Crystal & Space group & Functional & Modulus of rigidity (G) [GPa] & Tensile modulus [GPa] \\
\hline
Fe$_6$Si$_2$B & P$\bar{6}$2m & r2SCAN & 105 & 270 \\
Heusler Ru$_2$FeSi & - & r2SCAN & 137 & 352 \\
Co$_{14}$Pd & P4$_2$/mnm & r2SCAN & 55 & 151 \\
LiAgMgI$_4$ & I$\bar{4}$ & r2SCAN & 6 & 15 \\
B$_{16}$PoSe$_{15}$ & Cm & r2SCAN+D4 & 36 & 86 \\
TaS$_5$ & P2$_1$/m & r2SCAN+D4 & 17 & 43 \\
Ag$_2$NiGeO$_4$ & P2/m & r2SCAN+U & 47 & 129 \\
NaSr$_5$Tl$_6$ & Immm & r2SCAN & 17 & 43 \\
Nd$_8$YCr$_7$O$_{24}$ & P$\bar{1}$ & r2SCAN+U & 92 & 236 \\
HgTeO3 & P-1 & r2SCAN & 17 & 42 \\
Cu$_8$Al$_3$ & C2/m & r2SCAN+rVV10 & 47 & 129 \\
rock-salt InSe & Fm-3m & r2SCAN+rVV10 & 15 & 42 \\
Y$_2$Rh$_2$In & Immm & r2SCAN & 34 & 92 \\
Ca$_9$Ge$_5$ & P6$_3$/m & r2SCAN & 26 & 65 \\
Ga$_2$AlAsTe$_3$ & P1 & r2SCAN & 25 & 61 \\
Ca$_3$PdGe$_3$ & Cmcm & r2SCAN & 38 & 95 \\